Q: What does r2SCAN+U give for KCeMo2O8 in P-3m1?
A: The theoretical energy band gap is 1.45 eV.